Simulation summary

PET-OMAD-S (machine-learned potential) gives Ti$_6$In$_6$PN$_2$ (space group No. 12) a V/N of 17.2 Å3/atom.
TM predicts that a neutral missing mercury atom (next to 4 S) in Hg$_2$Zn$_4$S$_3$Se$_3$ (space group No. 1) (24 atoms per supercell, pure elements as reference) (remark: doubtful: it includes the strain energy of another functional's geometry) has a formation energy E$_f$ of 2.38 eV.
AM05 predicts that aluminum on the gallium site (next to 4 Co and 4 Fe) in FeCo$_3$Ga$_4$ (space group No. 123) (25% Al-doped) has a near-Fermi-level density of states (DOS, window half-width ≈ 0.4 eV) of 0.673 states/eV per atom, a spin polarization ratio near the Fermi energy of -13.01 %, a total magnetic moment per cell of 0.265 Bohr magnetons and a largest on-site spin moment of 0.316 Bohr magnetons.
hybrid DFT (HSE06) gives Sc$_2$In$_2$Ga$_3$N$_7$ (space group No. 8) a computed energy gap of 2.81 eV.
hybrid DFT (HSE06) gives Mg$_3$Pd$_2$Ag$_3$ (space group No. 189) a near-Fermi-level density of states (DOS, window half-width ≈ 0.4 eV) of 0.282 states/eV per atom.
hybrid DFT (HSE06) predicts that the Zr$_4$AuGaN$_2$(11$\bar{2}$0) surface (space group No. 187) (slab thickness = 6.5 Å) has a computed energy gap of 0.00 eV.
HSEsol predicts that the Au$_6$Cu$_5$(001) surface (space group No. 71) (slab thickness = 11.8 Å) (remark: doubtful: it includes the strain energy of another functional's geometry) has a surface energy per unit area of 1.27 J/m².
SOGGA11 predicts that neutral magnesium on the silicon site (3-fold site) in MgLaSi$_2$ (space group No. 141) (supercell of 32 atoms) has a near-Fermi-level density of states (DOS, window half-width ≈ 0.4 eV) of 0.262 states/eV per atom.